We ran DFT-PBEsol on AgCuAl3 [Cm] (+1.6% uniaxial strain along [100]) and found that its density of states within about 0.2 eV of the Fermi level is 0.326 states/eV per atom, its energy relative to the unstrained cell is 0.731 meV/atom and its uniaxial stress, positive in tension is 0.788 GPa. We ran DFT-PBE on TaNbS8 [P422] and found that its density of states at the Fermi level is 0.229 states/eV per atom, its shear modulus (Hill average) is 52.32 GPa, its Young's modulus (Hill average) is 125.7 GPa, its elastic constant C11 is 162.6 GPa, its elastic constant C12 is 33.53 GPa and its elastic constant C13 is 16.02 GPa. We ran optB88-vdW on Mo1 Te4 Ti1 [P-3m1] (remark: doubtful: it includes the strain energy of another functional's geometry) and found that its formation energy is -0.39 eV per atom. When MgCoO2 [R-3m] is calculated with LDA (VWN), the density of states within about 0.2 eV of the Fermi level is 0.675 states/eV per atom, the mean Fermi velocity is 1.321 10⁵ m/s, the spin polarisation near the Fermi level is -100 % and the largest spin moment on one atom is 2.552 μB.